Simulation summary

formula, space group, case, functional, remark, formation energy [eV]
ZnCu5Mg4, "P4/mmm, tetragonal", "neutral magnesium-on-zinc antisite defect (Mg_Zn), supercell size: 40 atoms, reference: pure elements", r²SCAN+D3(BJ)-ATM, -, 0.10
Be4RbAs3, "P4/mmm, tetragonal", "neutral vacancy on the arsenic sublattice (V_As) (4-fold site), supercell size: 32 atoms, reference: pure elements", HSE06 hybrid DFT, doubtful: it includes the strain energy of another functional's geometry, 4.03
Pd4Y3Mg, "P4/mmm, tetragonal", "neutral boron at an interstitial site (B_i), supercell size: 32 atoms, reference: pure elements", SG4, doubtful: it includes the strain energy of another functional's geometry, 1.06
TiMo2Al2, P4/mbm, "neutral Al vacancy, 30-atom cell, from the pure elements", r²SCAN+SOC, -, 3.21